With vdW-DF2, we obtain for MeSH adsorbed on bare Ir(111) (coverage 0.98 per nm², intact) a shortest adsorbate–surface S–Ir distance of 2.42 angstrom.